Crystal & System & Functional & Remark & Result \\
\hline
the gas-phase dissociation AsH2(NEtMe) → AsH(NEtMe) + H & - & ωB97M-V//ωB97X-D3(BJ) & not checked against measurements & ΔE_diss(0 K) 2.82 eV \\
CH3-Si(111) (every atop Si site bearing one CH3) & etch step (*Si)3Si(CH3) + HF(g) → (*Si)2SiF(CH3) + *SiH (HF breaking the Si-Si back bond), simulation box with 1.15 nm² in-plane area & r2SCAN+rVV10 & its k-points omit Γ, so the gap may be too wide & E_HOMO − E_vac of the slab before reaction -4.10 eV; lowest unoccupied level of the slab relative to the vacuum level before reaction -2.71 eV \\